formula; space group; case; theory; r_min(C–Te), charge state q = +1 [angstrom]; C displacement from the ideal lattice site, charge state +1 [angstrom]; r_min(C–Te), charge state q = 0 [angstrom]; C displacement from the ideal lattice site, charge state 0 [angstrom]; r_min(C–Te), charge state q = -1 [angstrom]; C displacement from the ideal lattice site, charge state -1 [angstrom]
BiSbTe3; P2/m; C atom occupying a Sb lattice site, chemically ordered alloy; hybrid DFT (HSE06); 2.06; 1.36; 2.09; 1.30; 2.23; 0.57